Simulation summary

Formula; Case; Functional; Remark; q_min (lowest stable charge state) [e]
rhombohedral yttrium oxyfluoride; Ag at the Y position (Ag_Y); r2SCAN with HSE06 band edges; "a lower state may be missing; the carriers may be the host's own; a charge may not be stable; a further charge may be stable"; -4